{"formula": "monoclinic HfMg₂OS₃", "sg": "Cm", "xc": "PBEsol", "transverse speed of sound in a polycrystal [km/s]": 2.329, "elastic Debye temperature [K]": 279.0}
{"formula": "trigonal GeIn₂O₆Si", "sg": "P31m", "xc": "PBE0-1/3", "transverse speed of sound in a polycrystal [km/s]": 3.332, "elastic Debye temperature [K]": 461.3}